Calculated properties

Task: estimate the PBEsol on r²SCAN+rVV10 geometries result for (Sc + P)-doped rutile TiO2 (16-f.u. cell, Ti sites substituted with 1 Sc and 1 P) (lowest arrangement found, stress-free, space group Fmm2, the ideal rutile cell's axes a ≤ b) (remark: not checked against measurements).
Answer: mean Born effective charge of Sc along a 4.25 e, mean Born effective charge of Sc along b 4.25 e, mean Born effective charge of Sc along c 5.10 e, mean Born effective charge of O along a -2.98 e, mean Born effective charge of O along b -2.98 e and mean Born effective charge of O along c -3.61 e